Within band alignment in G0W0 (on r2SCAN's bands), the (100) surface of cubic BaSnO3 (Pm-3m) (against: InP) (remark: from the mean of two faces 2.0 eV apart) is found to have an E_CBM − E_CBM(InP) at the G₀W₀ level of 1.34 eV, an E_v(InP) − E_v at the G0W0 level of 0.25 eV and a limiting band-offset barrier for carriers from InP (G₀W₀) of 0.25 eV.